DFT (PBEsol) run on MoGaO4 [Cmmm] finished: density of states N(E) averaged over approximately E_F ± 0.2 eV = 0.243 states/eV per atom, modulus of rigidity (Hill average) = 112.0 GPa, Young's modulus E in the Hill approximation = 288.7 GPa, Voigt-Reuss-Hill Poisson ratio ν_VRH = 0.289, longitudinal wave speed c_L in a polycrystal = 7.870 km/s, polycrystalline shear wave velocity = 4.284 km/s
r2SCAN+SOC run on Pd2Au2Sn [I4/mmm], using the Pd2Au2Al cell parameters finished: density of states N(E) averaged over approximately E_F ± 0.2 eV = 0.327 states/eV per atom
HSE06+D3(BJ) run on TaSe2 [R-3m], (0001) in-plane biaxial strain of +3% finished: density of states N(E) averaged over approximately E_F ± 0.2 eV = 0.484 states/eV per atom, mean carrier speed at the Fermi energy = 5.694 10⁵ m/s, strain-induced change in total energy = 19.56 meV/atom, direction-averaged in-plane stress σ_ip (positive for tension) = 4.943 GPa
AM05 run on Zr2AgAl [I4/mmm], using the Zr2ZnAl cell parameters finished: density of states N(E) averaged over approximately E_F ± 0.2 eV = 0.843 states/eV per atom, mean carrier speed at the Fermi energy = 4.314 10⁵ m/s
BEEF-vdW run on Au2AgAl [C2/m], using the Au2AgZn cell parameters finished: density of states N(E) averaged over approximately E_F ± 0.2 eV = 0.285 states/eV per atom, mean carrier speed at the Fermi energy = 10.30 10⁵ m/s, free-carrier plasma energy averaged over all directions = 7.317 eV, direction-averaged ρλ = 10.71 10⁻¹⁶ Ω m²
DFT (r2SCAN) run on YTiAl4 [F-43m], using the YScAl4 cell parameters finished: density of states N(E) averaged over approximately E_F ± 0.2 eV = 0.476 states/eV per atom, free-carrier plasma energy averaged over all directions = 2.572 eV, direction-averaged ρλ = 26.57 10⁻¹⁶ Ω m²
DFT (PBEsol) run on Ni3FeAl4 [P4/mmm] finished: density of states N(E) averaged over approximately E_F ± 0.2 eV = 0.602 states/eV per atom, modulus of rigidity (Hill average) = 87.66 GPa, Young's modulus E in the Hill approximation = 225.9 GPa, C11 = 249.9 GPa, C12 = 136.7 GPa, C13 = 150.9 GPa
DFT (r2SCAN) run on Nb5Fe [P4/mmm] finished: density of states N(E) averaged over approximately E_F ± 0.2 eV = 1.014 states/eV per atom, degree of spin polarisation around E_F = 9.57 %, largest single-site spin moment (m_max) = 2.100 Bohr magnetons